Computed values

Task: estimate the LAK on r2SCAN geometries result for an O atom (bonded to 1 In and 2 Ga; 1.71 Å from the defect) at interstitial H (charge +1; as a hydroxyl; nearest metals Zn at 2.4 Å, Zn at 2.4 Å, In at 2.5 Å, Ga at 2.6 Å and Ga at 2.9 Å) in non-crystalline InGaZnO$_4$ formed by cooling at 3 kelvin per picosecond (remark: such values missed their lab check; a learned potential made the glass; includes a lasting rearrangement of the glass).
Answer: C_Q(¹⁷O) 4.00 MHz